First-principles data

1. hexagonal gadolinium gold gallium phosphide (Gd$_2$Au$_2$GaP) (No. 187), under 8 GPa pressure: PBEsol volume per atom 19.0 Å^3/atom
2. rhombohedral ordered AlAs$_{0.5}$Sb$_{0.5}$ (No. 160): PET-MAD-S 1.6 (machine-learned potential) (remark: without LO-TO splitting) highest Γ-point phonon frequency 351 cm⁻¹
3. rock-salt NaBr (Fm-3m), -1.2% biaxial strain in the (001) plane: GW (G0W0@PBE) theoretical band gap E$_g$ 6.80 eV; vs experiment: unstrained NaBr (rock-salt, Fm-3m): band gap 7.5 eV (approximate)
4. monoclinic Ta$_2$WMo$_2$ intermetallic (No. 12): PBEsol distance from molybdenum to the closest atom in its first coordination shell 2.728 Å, largest Mo–ligand distance in the first coordination shell 2.784 Å
5. NaCl-type tin(II) selenide, [001] axis strained uniaxially by +0.75%: PBEsol (remark: without LO-TO splitting) highest Γ-point phonon frequency 38 cm⁻¹
6. MnP-type rhodium monogermanide, [100] axis strained uniaxially by +2.4%: r2SCAN average Poisson strain -1.019 %
7. monoclinic PtIr$_3$ intermetallic (No. 10): PBE theoretical density 21.13 g/cm3, mean nearest-neighbour distance 2.662 Å, lattice parameter a 2.724 Å, cell parameter along the b axis 4.764 Å, cell parameter along the c axis 4.675 Å, lattice parameter β (conventional cell) 91.16 degrees
8. monoclinic Au$_3$In$_2$Sn$_3$ intermetallic (No. 6), -3.6% biaxial strain parallel to (010), zero out-of-plane strain: PBE mean nearest-neighbour distance 2.829 Å, distance from tin to the closest atom in its first coordination shell 2.814 Å, largest Sn–ligand distance in the first coordination shell 3.558 Å
9. orthorhombic FeNi$_3$ intermetallic (No. 65): LAK theoretical band gap E$_g$ 0.00 eV
10. trigonal ordered Hf$_{0.25}$Zr$_{0.75}$Se$_2$ (No. 164), +1.5% biaxial strain parallel to (0001), zero out-of-plane strain: MACE-MPA-0+D3(BJ) (machine-learned potential) E$_{strained}$ − E$_{unstrained}$ 4.122 meV atom⁻¹, average of the two in-plane principal stresses (tension taken as positive) 1.741 GPa
11. tetragonal magnesium antimonate (No. 136), -1.5% isotropic strain within the (001) plane: PBE wavenumber of the lowest-lying optical phonon at the Brillouin zone centre (negative if imaginary) 105.9 cm⁻¹
12. monoclinic SnCdTeSe (No. 8): PBE average nearest-neighbor distance at the 3-coordinate Cd site 2.845 Å